Within DFT (r2SCAN), the Hf-Fe-Pt compound Hf₃FePt₁₂ (space group P4/mmm) is found to have a mean Bader basin volume (Hf) of 11.3 Å³, a mean Bader basin volume (Fe) of 9.9 Å³ and a mean Bader basin volume (Pt) of 17.3 Å³.
Within r2SCAN+rVV10, CsPuCl14 (space group C2) is found to have a mean Bader basin volume (Cs) of 36.2 Å³, a mean Bader basin volume (Pu) of 16.5 Å³ and a mean Bader basin volume (Cl) of 29.9 Å³.
Within DFT (r2SCAN), the Ba-Ir-In compound BaIr₄In₆ (space group I4̄2m) is found to have a mean Bader basin volume (Ba) of 25.4 Å³, a mean Bader basin volume (Ir) of 23.4 Å³ and a mean Bader basin volume (In) of 21.4 Å³.
W3B2 (space group Immm) was studied in DFT (r2SCAN), where its mean Bader basin volume (W) equals 13.8 Å³ and its mean Bader basin volume (B) equals 8.4 Å³.
the La-Mg-Pt-In compound La₃Mg₃Pt₂In (space group P6̄2m) was studied in DFT (r2SCAN), where its mean Bader basin volume (La) equals 24.1 Å³, its mean Bader basin volume (Mg) equals 8.7 Å³, its mean Bader basin volume (Pt) equals 38.4 Å³ and its mean Bader basin volume (In) equals 48.0 Å³.
La6Mg2CO (space group Fm-3m) was studied in DFT (r2SCAN), where its mean Bader basin volume (La) equals 29.9 Å³, its mean Bader basin volume (Mg) equals 36.3 Å³, its mean Bader basin volume (C) equals 18.1 Å³ and its mean Bader basin volume (O) equals 14.0 Å³.
Ag₂ZnI₄ (silver zinc iodide) (space group Pmn2₁) was studied in r2SCAN+rVV10, where its mean Bader basin volume (Ag) equals 25.0 Å³, its mean Bader basin volume (Zn) equals 15.5 Å³ and its mean Bader basin volume (I) equals 44.3 Å³.
the Y-Pd-Ga compound Y₂Pd₂Ga₃ (space group C2/m) was studied in DFT (r2SCAN), where its mean Bader basin volume (Y) equals 15.9 Å³, its mean Bader basin volume (Pd) equals 22.5 Å³ and its mean Bader basin volume (Ga) equals 18.6 Å³.